Computed values

Compound & Space group & Theory & Shear modulus μ [GPa] & Young's modulus [GPa] \\
\hline
orthorhombic K$_{2}$LiSbSe$_{2}$S$_{2}$ & Fmm2 & r2SCAN+rVV10 & 14.7 & 36.3 \\
BaIr2O6 & P-31m & DFT (r2SCAN) & 33 & 90 \\
NbNF & P4/mmm & DFT (r2SCAN) & 123 & 314 \\
ZrNb6 & R-3 & DFT (r2SCAN) & 13 & 39 \\
triclinic TiV$_{2}$O$_{7}$ & P1 & r2SCAN+U & 58 & 151 \\
orthorhombic BeAlCrSe$_{4}$ & Imma & DFT-PBEsol & 46 & 116 \\
rhombohedral Au$_{4}$Sn & R-3m & r2SCAN+rVV10 & 15 & 43 \\
monoclinic Mg$_{4}$Al$_{2}$Te$_{7}$ & P2$_{1}$ & DFT (r2SCAN) & 14 & 36 \\
rhombohedral CdAlSbTe & R3m & r2SCAN+rVV10 & 22 & 58 \\
tetragonal Ni$_{3}$Sb & I4/mmm & DFT (r2SCAN) & 56.4 & 154 \\
cubic Ta$_{3}$V$_{3}$C & Fd-3m & DFT (r2SCAN) & 100 & 262 \\
Na2TaNbO4 & P-6m2 & DFT (r2SCAN) & 116 & 282 \\
hexagonal ZrNb$_{2}$C$_{3}$ & P6$_{3}$/mmc & DFT (r2SCAN) & 187 & 457 \\
KNaSnSi3As6 & C2/c & DFT (r2SCAN) & 17 & 43 \\
ZnB₂Se₄ & Pc, monoclinic & r2SCAN+rVV10 & 47 & 116 \\
CsFeO2 & I-42d & r2SCAN+U & 22 & 59 \\
orthorhombic KNiO$_{2}$ & Pbca & r2SCAN+U & 27 & 70 \\
cubic MgCuGe & F-43m & DFT-PBEsol & 36 & 94 \\
tetragonal V$_{2}$MoSe & P4/nmm & DFT (r2SCAN) & 35 & 91 \\
orthorhombic La$_{2}$Cu$_{2}$O$_{5}$ & Pbam & r2SCAN+U & 54 & 140 \\
rhombohedral CaAlZr$_{6}$N$_{8}$ & R3m & DFT (r2SCAN) & 144 & 356 \\
orthorhombic IrSbS$_{3}$ & Pnma & DFT (r2SCAN) & 38 & 93 \\
LuZnPO & R-3m & r2SCAN+rVV10 & 65 & 164 \\
rhombohedral WO$_{2}$ & R3m & r2SCAN+rVV10 & 71 & 178 \\
cubic MgBe$_{3}$Se$_{4}$ & P-43m & DFT (r2SCAN) & 38 & 96 \\
rhombohedral Zn$_{3}$Mn$_{5}$O$_{8}$ & R-3m & r2SCAN+U & 66 & 175 \\
cubic LiAg$_{2}$Ge & Fm-3m & DFT (r2SCAN) & 25 & 67 \\
K3Ba4AgHf4Ta4O24 & P-43m & DFT (r2SCAN) & 113 & 283 \\
Al4SnSb2Te & I-4 & r2SCAN+rVV10 & 29 & 74 \\
tetragonal ScGa$_{2}$Al & P4/mmm & DFT (r2SCAN) & 57 & 140 \\
AlB2-type DyGa$_{2}$ & - & DFT (r2SCAN) & 64 & 153 \\
orthorhombic CaNi$_{2}$(VO)$_{2}$(PO$_{4}$)$_{4}$ & Pmc2$_{1}$ & r2SCAN+U & 40 & 104 \\